compound; space group; system; theory; remark; electron band mass [mₑ]; experiment
SrMoWS6; C2, No. 5; -; r2SCAN meta-GGA; -; 0.55; -
Al3PAs2; Imm2, No. 44; -; DFT (PBEsol); doubtful; 0.31; -
CsKSr2STe2; Cm, No. 8; -; MS2; -; 0.31; -
InGa2TeSe2; Cm, No. 8; -; HSE06+D3(BJ); -; 0.14; -
K2TlBr3; Immm, No. 71; -; LAK; doubtful; 0.57; -
Pb2AlBiO6; Fm-3m, No. 225; -; r2SCAN meta-GGA; -; 0.24; -
InSbO3; R-3, No. 148; two-dimensional (2D) nanosheet, 2-layer slab; PBEsol+D3; -; 1.62; -
CsScS2; R3m, No. 160; -; MGGAC; -; 0.65; -
Sb2STe2; R-3m, No. 166; two-dimensional (2D) nanosheet, 2-layer slab; HISS; -; 0.11; -
NaTaBr6; C2/m; sheet, 1 layer; SG4; doubtful; 1.67; -
Ba2Sr3Ta4O15; P3m1, No. 156; -; r2SCAN meta-GGA; -; 0.84; -
Ga2TeSe; P63mc, No. 186; two-dimensional (2D) nanosheet, 2-layer slab; HSE06+D3; -; 0.16; -
Cd4ZnTe5; I-4; -; r2SCAN+D4; -; 0.09; -
α-tin(II) sulfide; -; -; r2SCAN+rVV10; -; 0.24; electron mass 0.45 m_e (density-of-states, approximate)
Y3ScAl4O12; Pm; -; rMS-RPBEl; -; 4.51; -
boron monoselenide; R3m, No. 160; two-dimensional (2D) nanosheet, 4-layer slab; HISS; -; 0.29; -
CsIBr; Cm, No. 8; -; DFT (PBEsol); doubtful; 0.58; -
Mg2Hg2Se3S; Pm, No. 6; -; r2SCAN meta-GGA; -; 0.14; -
Cs2KRbCa4Bi4; I4mm, No. 107; -; DFT (PBEsol); -; 0.16; -
BaCaAuO2Cl; P2/m, No. 10; -; DFT (PBEsol); -; 0.61; -
ZrPtSe4; C2/m, No. 12; -; r2SCAN+rVV10+SOC; doubtful; 0.56; -
Cd2ZnTe3; C2, No. 5; -; DFT (PBEsol); -; 0.06; -
BaMgO2; P4/nmm, No. 129; -; r2SCAN+D4; -; 0.52; -
Cs2ZrCl4Br2; C2/m; -; DFT (PBEsol); doubtful; 2.06; -